thermal atomic layer deposition of CoSi₂ on the Co/Si-terminated (110) surface of CoSi₂ by sequential exposure to Co(acac)3, SiHCl₃ and H₂, doses: 10 Pa for 2 s then 100 Pa for 10 s then 100 Pa for 10 s, with 5 s purges, acac: acetylacetonate
functional: a mean-field microkinetic model on RPBE//rev-vdW-DF2 (worse than guessing on published processes)
remark: this model missed its lab check; the model has no sink for the precursor's carbon, so any that stays limits growth; some by-products' volatility is assumed; saturation is unsure, as dense layers rebuild the surface; no growth of CoSi2; that may be false, as this functional puts deposition too far uphill
net growth per cycle (GPC) of Co at 100 °C: 0.00 atoms/nm²
net growth per cycle (GPC) of Si at 100 °C: 0.00 atoms/nm²
net growth per cycle (GPC) of Co at 300 °C: -0.0068 atoms/nm²
net growth per cycle (GPC) of Si at 300 °C: -0.014 atoms/nm²

Co(Me-amd)2 + CH₃CH₂OH thermal ALD process for Co on Co(0001), doses: 10 Pa for 2 s then 100 Pa for 10 s, with 5 s purges, Me-amd: N,N'-dimethylacetamidinate
functional: a mean-field microkinetic model on RPBE//rev-vdW-DF2 (worse than guessing on published processes)
remark: this model missed its lab check; the model has no sink for the precursor's carbon, so any that stays limits growth; saturation is unsure, as dense layers rebuild the surface; no growth of Co; that may be false, as this functional puts deposition too far uphill
net growth per cycle (GPC) of Co at 100 °C: 0.00 atoms/nm²
net growth per cycle (GPC) of Co at 200 °C: 0.00 atoms/nm²
net growth per cycle (GPC) of Co at 300 °C: 0.00 atoms/nm²
net growth per cycle (GPC) of Co at 400 °C: 0.00 atoms/nm²